Compound & Space group & System & Method & Remark & Density of states within about 0.4 eV of the Fermi level [states/eV per atom] \\
\hline
Al$_{4}$HfZrC$_{5}$ & R3m & neutral V$_{\mathrm{C}}$ defect (site 1 of 5), 33-atom cell & DFT (PBEsol) & - & 0.149 \\
SiSn & R3m & Bi substituting for Sn (site 4 of 5), 5% Bi & DFT (PBE) & doubtful & 0.154 \\
HfZrVN3 & P3m1 & Ti substituting for Zr, 1 in 4 & SCAN & doubtful: the cells may differ in a second way, such as a distortion that only some of them made, so their differences needn't come from the stated change & 0.421 \\
Ir$_{3}$In & Pm$\bar{3}$m & - & LDA (VWN) & - & 1.016 \\